With r2SCAN+U, we obtain for Li3MnO4 in Pmn21 a spontaneous polarisation of 90.4 μC/cm² and a switching barrier upper bound of 47.3 meV/atom.

With r2SCAN+U, we obtain for CaBi₂MnO₆ (calcium bismuth manganese oxide) in R3, rhombohedral a spontaneous polarisation of 87.5 μC/cm², a switching barrier upper bound of 106 meV/atom, a polar well depth upper bound of -33.9 meV/atom, an ideal switching field upper bound of 47.7 MV/cm and a non-polar reference's energy above the crystal of -33.9 meV/atom.

With r2SCAN meta-GGA, we obtain for Ca₂NbN₃ (calcium niobium nitride) in Cmc2₁, orthorhombic a spontaneous polarisation of 52.3 μC/cm², a switching barrier upper bound of 40.2 meV/atom, a polar well depth upper bound of 40.2 meV/atom, an ideal switching field upper bound of 12.3 MV/cm and a non-polar reference's energy above the crystal of 40.2 meV/atom.

With r2SCAN+rVV10, we obtain for Ag₂CuVTe₄ (silver copper vanadium telluride) in P-42m, tetragonal a spontaneous polarisation of 0.0 μC/cm².

With r2SCAN meta-GGA, we obtain for NbSbO₄ in Pna2₁, orthorhombic a spontaneous polarisation of 36.9 μC/cm², a switching barrier upper bound of 2.0 meV/atom, a polar well depth upper bound of 2.0 meV/atom, an ideal switching field upper bound of 1.0 MV/cm and a non-polar reference's energy above the crystal of 2.0 meV/atom. Experimentally, it has a spontaneous polarisation of 15 μC/cm² (orthorhombic, 293 K).

Calculations on ZrTi2O6 in Cm with r2SCAN meta-GGA yield a spontaneous polarisation of 36.5 μC/cm², a switching barrier upper bound of 6.4 meV/atom, a polar well depth upper bound of 6.4 meV/atom, an ideal switching field upper bound of 3.8 MV/cm and a non-polar reference's energy above the crystal of 6.4 meV/atom.